- NbRh2Pt (P4/mmm), vanadium at the Nb position, site fraction 1/8: r²SCAN lattice constant a 3.918 Å, lattice constant c 3.829 Å, mean distance from the doped site to its 12 nearest neighbours 2.722 Å, change in volume per atom -0.796 %
- Mg2ZnN2 (C2/m), (100) facet, film 9.3 angstroms in thickness: HSE calculated band gap 1.9 eV
- AuIn4Sb (R-3m): HSE12s density of states within about 0.2 eV of the Fermi level 0.358 states/eV per atom
- YFe2GeP (I4mm), As_{P} center, site fraction 1/5: r²SCAN lattice constant a 3.917 Å, lattice constant c 9.696 Å, mean distance from the doped site to its 4 nearest neighbours 2.281 Å, change in volume per atom 1.297 %
- WPtAu (P4/nmm), (100) facet, film 6.9 angstroms in thickness: HSE work function 4.8 eV
- La9Co2Sn3 (P-3m1): HSE density of states within about 0.4 eV of the Fermi level 0.685 states/eV per atom
- MgCd2ZnS4 (R3m), (11-20) facet, film 10.0 angstroms in thickness: HSE calculated smallest direct gap 3.064 eV
- Zr2AuZn (P4/mmm), (110) facet, film 6.6 angstroms in thickness: r²SCAN calculated band gap 0.0 eV
- Y5RuCu4 (P4/mmm): r²SCAN volume 21 Å³ per atom
- AgNCO (P21/m), Pb_{Ag} center, site fraction 1/8: r2SCAN+D3(BJ) lattice constant a 3.279 Å, lattice constant b 6.484 Å, lattice constant c 5.680 Å, mean distance from the doped site to its 2 nearest neighbours 2.578 Å, change in volume per atom 5.200 %
- Ba2PdSe (R-3m): r²SCAN hole mass (harmonic mean over directions) 0.450 m_e
- Mo6PtAg (Pm-3), neutral Ag_{Pt} center, 32 atoms per supercell, pure elements as reference: WC (remark: doubtful: it includes the strain energy of another functional's geometry) formation energy 2.0 eV
- InAl3Sb4 (R3m): DFT-LDA (remark: doubtful: it includes the strain energy of another functional's geometry) formation energy -0.1 eV per atom
- Cd5ZnS2Te4 (P1), P substituting for Te (site 3 of 4), 1 in 8: r²SCAN lattice constant a 4.335 Å, lattice constant b 7.628 Å, lattice constant c 11.63 Å, mean distance from the doped site to its 4 nearest neighbours 2.472 Å, change in volume per atom -3.008 %
- ZrSiGe (Pm): r²SCAN density 6.074 g/cm³, mean distance to the nearest neighbour 2.622 Å, mean distance from Si to its 8 nearest neighbours 2.755 Å, mean distance from Ge to its 8 nearest neighbours 2.754 Å
- Bi2Te3 (R3m): HISS calculated band gap 0.8 eV; vs measured: Bi2Te3 (R-3m): band gap = 0.13 eV (298 K)
- SnSb3 (Pmm2), neutral V_{Sb} center (next to 6 Sb), 32-site supercell: r²SCAN density of states within about 0.4 eV of the Fermi level 0.444 states/eV per atom
- RuTlF6 (R-3m): HISS largest spin moment on one atom 1.978 μB
- trigonal Li2ZrF6, (10-10) facet, film 12.9 angstroms in thickness: GGA-PBEsol surface energy 0.3 J/m²
- Cu2Al5 (I4/mmm), (101) facet, film 8.3 angstroms in thickness: HSEsol (remark: doubtful) density of states within about 0.2 eV of the Fermi level 0.317 states/eV per atom
- ZrPtIn5 (P4/mmm), Pb_{In} center (11-fold site), site fraction 1/20: PET-MAD-S 1.6 (machine-learned potential) substitution energy 0.9 eV
- AuBi (Fm-3m), (110) facet, film 14.4 angstroms in thickness: HISS+SOC (remark: doubtful: it includes the strain energy of another functional's geometry) surface energy 0.4 J/m²
- Rh2O3(II)-type Al2O3: B1WC calculated widest gap near the Fermi level 7.144 eV, calculated gap between filled and empty levels 7.144 eV; vs measured: Al2O3 (α, R-3c): band gap = 8.8 eV (direct)
- Ni6AuCu2Sn3 (I4/mmm), neutral Sn-on-Cu antisite, 24-atom cell: HSE density of states within about 0.4 eV of the Fermi level 0.335 states/eV per atom